According to PBEsol ΔSCF on r2SCAN geometries, Be_B–Si_As in cubic boron monoarsenide (charge 0, atom: As with 3 B at 2.05 to 2.09 Å and 1 Be at 2.11 Å, 2.1 Å from the defect) (remark: such values missed their lab check; one k-point can split like atoms by about 0.3 eV) has a ΔE_B(As 3d) relative to the perfect crystal of -0.62 eV.